DFT results

double perovskite Ba2NiMoO6 (Fm-3m), (100) surface, ending in O over 2 Ba, from the bulk band edges by r2SCAN+U -> VBM depth below vacuum 4.2 eV
SeS (P1), (001) surface, ending in half a plane of Se over S, Se and Se, from the bulk band edges by r2SCAN+rVV10 -> VBM depth below vacuum 5.3 eV
europium(III) tungstate (Eu2W3O12) (No. 15), (010)-oriented surface, terminated by 4 O, with 2 O beneath, from the bulk band edges by HSE -> VBM depth below vacuum 8.8 eV
BeGeAsP (No. 24), (110)-oriented surface, P-terminated, with BeGe beneath, from the bulk band edges by HSE -> VBM depth below vacuum 5.5 eV
gadolinium molybdate (Gd2Mo3O12) (No. 113), (201)-oriented surface, terminated by O (out of 3 O), with O, O, Gd, 2 O (out of 3 O) and O beneath, from the bulk band edges by HSE -> VBM depth below vacuum 8.8 eV
Mg4VO5 (No. 87), (110)-oriented surface, MgO-terminated, with MgO and VO beneath, from the bulk band edges by r2SCAN+U -> VBM depth below vacuum 2.8 eV
Gd2Zn(SO4)2(TeO3)2 (No. 2), (001)-oriented surface, terminated by a half layer of Zn, with O beneath, from the bulk band edges by r²SCAN -> VBM depth below vacuum 6.6 eV
MgZn3O4 (No. 8), (10-1)-oriented surface, MgZnO2-terminated, with Zn2O2 beneath, from the bulk band edges by r²SCAN -> VBM depth below vacuum 5.7 eV
defect chalcopyrite zinc gallium selenide (No. 82), (100)-oriented surface, terminated by a half layer of Se, with ZnGa2 beneath, from the bulk band edges by HSE -> VBM depth below vacuum 7.0 eV
DyPtSb (No. 216), (311)-oriented surface, terminated by a half layer of Pt, with Dy beneath, from the bulk band edges by r²SCAN (remark: 4f levels left out) -> VBM depth below vacuum 2.9 eV
monoclinic As2Se3 (P21/c), (021) surface, ending in 2 Se over As, from the bulk band edges by r2SCAN+rVV10 -> VBM depth below vacuum 5.9 eV
TaS4 (No. 15), (11-1)-oriented surface, terminated by 3 S, with S beneath, from the bulk band edges by HSE -> VBM depth below vacuum 4.8 eV